First-principles data

4H-carborundum, lanthanum-for-silicon substitution, 4H polytype, quasi-cubic (k) Si site, neutral, 1 unpaired electron, 1e20 defects/cm³ by PBEsol (partly with r2SCAN force constants) + T-matrix and Boltzmann transport (remark: the same calculation in r2SCAN missed its lab check; leaves out scattering by the defect's spin or reorientation; from a small supercell, whose images affect the defect strongly; the force constants are rough; sensitive to a small gap between the defect's levels) → lattice thermal conductivity at 300 K (perpendicular to c) 117 W/(m K), lattice thermal conductivity at 300 K (along c) 106 W/(m K)